Simulation summary

- a-InGaZnO4, Zn atom (bonded to 5 O; to 4 O without the defect; 3.75 Å from the defect) at an O vacancy holding one H (charge +1; as H on metal; the missing O was bonded to 2 In and 2 Zn; nearest metals In at 2.0 Å, Zn at 2.2 Å, Zn at 2.2 Å, In at 2.6 Å and Zn at 3.2 Å): LAK on r²SCAN geometries (remark: such values missed their lab check; a learned potential made the glass) ⁶⁷Zn quadrupolar coupling constant C_Q 22.2 MHz